Computed values

Formula & Symmetry & Theory & Result \\
\hline
RaSrSeTe & R3m & PET-MAD-S 1.6 (machine-learned potential) & shear modulus (Hill average) 17.81 GPa; Young's modulus (Hill average) 45.40 GPa; elastic constant C11 56.64 GPa; elastic constant C12 19.00 GPa; elastic constant C13 25.38 GPa; elastic constant C33 49.77 GPa \\
Ca$_{6}$Mg$_{3}$AgAu$_{2}$ & Cmmm & PET-OMAD-S (machine-learned potential) & shear modulus (Hill average) 17.28 GPa; Young's modulus (Hill average) 44.45 GPa; highest zone-centre vibration of the computed cell 197.5 cm⁻¹; energy of mixing from Ca2MgAu and Ca2MgAg in the P4/mmm structure -1.887 meV/atom; Poisson's ratio (Hill average) 0.286; longitudinal speed of sound in a polycrystal 3.670 km/s \\
SrInAlGe2 & P3m1 & PET-OMAD-S (machine-learned potential) & shear modulus (Hill average) 25.20 GPa; Young's modulus (Hill average) 64.73 GPa; elastic constant C11 96.87 GPa; elastic constant C12 34.01 GPa; elastic constant C13 29.31 GPa; elastic constant C33 75.37 GPa \\
Au5Ni & P4/mmm & MACE-MPA-0 (machine-learned potential) & shear modulus (Hill average) 24.86 GPa; Young's modulus (Hill average) 70.38 GPa; elastic constant C11 175.9 GPa; elastic constant C12 115.0 GPa; elastic constant C13 130.7 GPa; elastic constant C33 148.5 GPa \\
TiMoSi$_{4}$C$_{6}$ & Pmm2 & MACE-MPA-0 (machine-learned potential) & shear modulus (Hill average) 84.28 GPa; Young's modulus (Hill average) 219.8 GPa; Poisson's ratio (Hill average) 0.304; longitudinal speed of sound in a polycrystal 8.607 km/s; transverse speed of sound in a polycrystal 4.568 km/s; elastic Debye temperature 678.4 K \\
RbCsAuBi & Ama2 & SevenNet-0 (machine-learned potential) & shear modulus (Hill average) 5.42 GPa; Young's modulus (Hill average) 14.31 GPa; Poisson's ratio (Hill average) 0.320; longitudinal speed of sound in a polycrystal 1.853 km/s; transverse speed of sound in a polycrystal 0.954 km/s; elastic Debye temperature 90.41 K \\
Ag2CdSnSSe3 & Cm & PET-OMAD-S (machine-learned potential) & shear modulus (Hill average) 14.24 GPa; Young's modulus (Hill average) 39.18 GPa; Poisson's ratio (Hill average) 0.376; longitudinal speed of sound in a polycrystal 3.561 km/s; transverse speed of sound in a polycrystal 1.586 km/s; elastic Debye temperature 179.3 K \\
Ti$_{3}$Zn$_{2}$Ga & Cmmm & MACE-MPA-0 (machine-learned potential) & shear modulus (Hill average) 60.77 GPa; Young's modulus (Hill average) 156.3 GPa; Poisson's ratio (Hill average) 0.286; longitudinal speed of sound in a polycrystal 5.768 km/s; transverse speed of sound in a polycrystal 3.157 km/s; elastic Debye temperature 419.3 K \\
Ag$_{2}$MgSnS$_{3}$Se & Cm & PBEsol & shear modulus (Hill average) 14.44 GPa; Young's modulus (Hill average) 39.98 GPa; Poisson's ratio (Hill average) 0.385; longitudinal speed of sound in a polycrystal 4.087 km/s; transverse speed of sound in a polycrystal 1.770 km/s \\
YCr$_{2}$Ga$_{2}$C & P4/mmm & PET-OMat-S (machine-learned potential) & shear modulus (Hill average) 89.62 GPa; Young's modulus (Hill average) 219.8 GPa; elastic constant C11 309.0 GPa; elastic constant C12 60.93 GPa; elastic constant C13 69.08 GPa; elastic constant C33 206.4 GPa \\
CsIrO$_{2}$ & P$\bar{3}$m1 & SevenNet-l3i5 (machine-learned potential) & shear modulus (Hill average) 44.07 GPa; Young's modulus (Hill average) 120.4 GPa; elastic constant C11 298.2 GPa; elastic constant C12 143.7 GPa; elastic constant C13 61.98 GPa; elastic constant C33 245.4 GPa \\
HgZnSSe & R3m & PET-OMAD-S (machine-learned potential) & shear modulus (Hill average) 20.03 GPa; Young's modulus (Hill average) 53.99 GPa; elastic constant C11 85.85 GPa; elastic constant C12 41.72 GPa; elastic constant C13 42.31 GPa; elastic constant C33 110.5 GPa \\